Calculated properties

Task: estimate the BEEF-vdW result for In2BiSe (C2/m).
Answer: volume 30.1 Å³ per atom